Computed values

crystal, system, functional, remark, "ΔG‡(25 °C, largest rise from reactants or any earlier minimum) [kJ/mol]"
"Si-H bond of SiH₂(SiH₃)-H, a model cluster for silicon, oxidized by aqueous H₂O₂ in the presence of HF", "alternative pathway (not the lowest found), one-step oxidation, +3 explicit H2O, 1 M etchant preassociated", DLPNO-CCSD(T)/CBS//B3LYP-D4 plus ωB97M-V/SMD solvation, this method missed its lab check, 143.9